Simulation summary

crystal & space group & system & theory & remark & result \\
\hline
HfZrSiGeO8 & I-4 & V substituting for Zr, 1 in 4 & DFT-PBE & - & net spin magnetic moment per cell 1 Bohr magnetons; largest local magnetic moment (spin contribution) 0.901 Bohr magnetons \\
cubic NZr (1 1 0) surface & - & 11.4 Å thick layer & PET-OMat-S (machine-learned potential) & - & γ$_{surf}$ 2.27 J m-2 \\
1T-S$_{2}$Ta & - & two-dimensional (2D) nanosheet, 1 ML & PBE+D3(BJ) & - & electronic density of states near the Fermi level (within about 0.2 eV) 0.489 states/eV per atom \\
AgAl$_{3}$ & C2/m & - & MACE-MPA-0 (machine-learned potential) & - & enthalpy of formation 0.00 eV atom⁻¹ \\
Hg$_{2}$Li$_{3}$Mg$_{3}$ & P$\bar{6}$m2 & Cu$_{\mathrm{Hg}}$ center (site 2 of 2), 1 out of 6 & DFT-PBE & doubtful & electronic density of states near the Fermi level (within about 0.4 eV) 0.342 states/eV per atom \\
AlN$_{2}$Sc & Cm & Mg$_{\mathrm{Sc}}$ center (site 3 of 3), 1 out of 6 & DFT (r2SCAN) & - & net spin magnetic moment per cell 0.998 Bohr magnetons; largest local magnetic moment (spin contribution) 0.352 Bohr magnetons \\
Pb2SeS & P4/mmm & - & PET-OMat-S (machine-learned potential) & - & bulk modulus 51 GPa \\
TiBiFe2O6 & R3 & - & DFT-PBEsol & not the ground state & volume per atom 11.5 A^3/atom \\